DFT-PBE gives a (101̄0) slab of Ga₅AlN₆ (gallium aluminum nitride) [P31m] (d_slab = 9.6 Å) a surface energy of 1.65 J/m². DFT-PBEsol gives the (001) surface of rutile MoO2 [P42/mnm] (5.4 Å film) a surface energy of 1.40 J/m².